Relaxed structures from a DFT study of B on C's site next to Si on C's site in SiC (P63mc); 4H polytype, on the C site with 4 Si at 1.89 Å

They can include metastable forms, forms that only their symmetry keeps from distorting, and reference structures, such as a clean host or a free molecule. Many lattices were held, and may come from another functional. Learned potentials proposed many of the starting structures, and made any amorphous part.

A supercell with the defect (1 B, 78 C and 81 Si atoms, charge +1), relaxed in r2SCAN:
160
Lattice="-6.1558 10.6622 0 7.6948 -2.6655 -10.0772 -12.3116 -5.3311 0" pbc="T T T"
Si -3.074 -5.338 -10.074
Si -0.005 -5.335 -10.075
Si -4.601 -2.668 -10.073
Si -6.159 -0.01 -10.069
Si -4.627 2.661 -10.075
Si 1.723 2.876 -8.251
C -6.134 -5.352 -8.187
C -3.071 -5.342 -8.188
C -7.553 -2.719 -8.188
C -4.56 -2.672 -8.187
C -1.519 -2.656 -8.192
C 1.529 -2.647 -8.19
C 4.587 -2.646 -8.199
B -9.279 -0.221 -8.236
C -6.129 -0.019 -8.179
C -3.066 0.01 -8.191
C 0.018 0.042 -8.197
C 3.107 -0.029 -8.192
C -7.724 2.608 -8.191
C -10.797 2.658 -8.191
C -4.646 2.663 -8.188
C -1.593 2.698 -8.197
C -6.175 5.319 -8.191
C -3.116 5.345 -8.191
C -0.11 5.41 -8.191
Si -4.609 -6.226 -7.557
Si -6.062 -3.582 -7.552
Si -3.047 -3.558 -7.559
Si 0 -3.553 -7.564
Si -4.591 -0.897 -7.553
Si -1.535 -0.877 -7.561
Si 1.548 -0.866 -7.552
Si 4.632 -0.9 -7.556
Si -6.167 1.749 -7.551
Si -3.114 1.783 -7.56
Si -7.709 4.42 -7.56
Si -4.641 4.44 -7.563
Si -3.1 7.122 -7.562
Si -0.062 7.174 -7.55
Si -7.624 -0.96 -7.511
Si 3.328 1.672 -7.45
Si -9.292 1.776 -7.521
Si -0.149 1.782 -7.479
Si -1.6 4.468 -7.545
Si 1.371 4.841 -7.309
C -7.693 -6.218 -5.659
C -6.132 -3.564 -5.654
C -3.069 -3.558 -5.669
C -4.607 -0.891 -5.659
C -1.533 -0.879 -5.674
C 1.542 -0.869 -5.665
C -12.326 1.784 -5.653
C -6.16 1.767 -5.66
C -3.079 1.781 -5.668
C -10.774 4.432 -5.667
C -7.701 4.432 -5.674
C -4.624 4.441 -5.673
C -1.545 4.449 -5.658
C -6.156 7.11 -5.677
C -3.084 7.115 -5.672
C -9.189 -3.565 -5.59
C -7.677 -0.909 -5.617
C -9.244 1.772 -5.646
C -0.02 1.785 -5.623
C -10.814 -0.837 -5.533
Si -1.537 -2.66 -5.06
Si -4.619 2.664 -5.05
Si -9.238 5.325 -5.053
Si -6.164 5.33 -5.063
Si -3.086 5.334 -5.057
Si -4.622 8.009 -5.061
Si -9.224 -5.342 -5.006
Si -6.149 -5.337 -5.03
Si -10.765 -2.67 -5.022
Si -7.656 -2.675 -4.988
Si -4.601 -2.668 -5.033
Si -12.363 0.029 -4.958
Si -9.207 0.003 -4.992
Si -6.142 -0.006 -5.021
Si -3.073 0.003 -5.04
Si 0 -0.001 -5.029
Si -10.781 2.666 -5.022
Si -7.695 2.661 -5.044
Si -1.557 2.678 -5.015
Si -1.552 8.004 -5.031
C -3.075 0.005 -3.153
C 0.001 0.004 -3.152
C -7.703 2.66 -3.165
C -4.608 2.663 -3.17
C -9.248 5.327 -3.173
C -6.164 5.332 -3.178
C -3.061 5.323 -3.186
C -7.702 8.011 -3.184
C -4.619 8.009 -3.184
C -9.233 -5.337 -3.132
C -10.768 -2.665 -3.139
C -7.682 -2.67 -3.116
C -4.615 -2.665 -3.147
C -12.325 0.01 -3.102
C -9.225 0 -3.121
C -6.149 0.002 -3.137
C -13.853 2.664 -3.148
C -10.776 2.664 -3.141
C -1.539 2.669 -3.138
C -12.314 5.326 -3.144
Si -6.154 3.534 -2.572
Si -7.722 6.239 -2.582
Si -4.588 6.222 -2.611
Si -10.772 -4.447 -2.512
Si -7.693 -4.449 -2.502
Si -12.311 -1.778 -2.504
Si -9.226 -1.78 -2.502
Si -6.148 -1.774 -2.503
Si -3.08 -1.772 -2.527
Si -13.86 0.894 -2.503
Si -10.769 0.891 -2.501
Si -7.686 0.892 -2.508
Si -4.612 0.892 -2.521
Si -1.538 0.888 -2.519
Si -15.388 3.551 -2.526
Si -12.315 3.552 -2.51
Si -9.234 3.557 -2.527
Si -3.078 3.557 -2.526
Si -10.778 6.22 -2.521
Si -6.164 8.887 -2.548
C -4.555 6.213 -0.763
C -6.151 3.531 -0.69
C -7.735 6.25 -0.703
C -6.173 8.885 -0.664
C -10.776 -4.45 -0.619
C -12.305 -1.782 -0.615
C -9.234 -1.776 -0.614
C -6.16 -1.77 -0.613
C -13.84 0.885 -0.616
C -10.763 0.893 -0.616
C -7.69 0.902 -0.617
C -4.617 0.898 -0.627
C -1.539 0.885 -0.625
C -15.385 3.545 -0.642
C -3.068 3.55 -0.631
C -12.315 3.55 -0.617
C -9.234 3.564 -0.631
C -13.859 6.212 -0.611
C -10.784 6.223 -0.625
C -9.244 8.893 -0.63
Si -6.146 5.354 -0.324
Si -4.63 7.971 -0.101
Si -13.842 -2.673 0
Si -15.367 -0.012 -0.011
Si -9.226 0.005 0.001
Si -6.156 0.01 0.001
Si -3.085 0.008 -0.011
Si -10.771 2.67 -0.001
Si -7.692 2.686 -0.017
Si -4.608 2.675 -0.012
Si -15.4 5.309 -0.007
Si -9.243 5.34 -0.02
Si -10.783 8.001 -0.002
Si -7.704 8.01 -0.026
Si -6.16 10.651 -0.012
